Computed values

Q: What does PBE+D3 give for ordered Ge0.5Si1.5C3 (#8) ((010)-plane biaxial strain: -2.4%)?
A: The density of states within about 0.2 eV of the Fermi level is 0.077 states/eV per atom.

Task: estimate the PBE+U result for La2Cu2V3O10 (I4/mmm).
Answer: formation energy -2.5 eV per atom